DFT results

formula  system  theory  remark  forward barrier from the adsorbed state [eV]  barrier height measured from the separated reactants [eV]  back-reaction barrier from the surface-bound products [eV]  overall barrier for reaction and desorption, taken as the largest uphill energy difference from any earlier to any later state [eV]
hydroxylated α-cristobalite SiO2(101) (single silanols, 4.9 OH/nm²)  reaction Ge-O-H* + InMe3 → Ge-O-InMe2* + CH4 (next cycle's ligand exchange; following O-H* + GeCl4 → O-GeCl3* + HCl and then O-GeCl3* + H2O → O-GeCl2(OH)* + HCl and then O-GeCl2(OH)* + H2O → O-GeCl(OH)2* + HCl and then O-GeCl(OH)2* + H2O → O-Ge(OH)3* + HCl; the grafted Ge is bonded to one O of the surface), simulation cell of area 1.63 nm²  RPBE//r²SCAN+rVV10  r2SCAN+rVV10 missed its lab check on barriers  0.63  0.67  1.43  0.67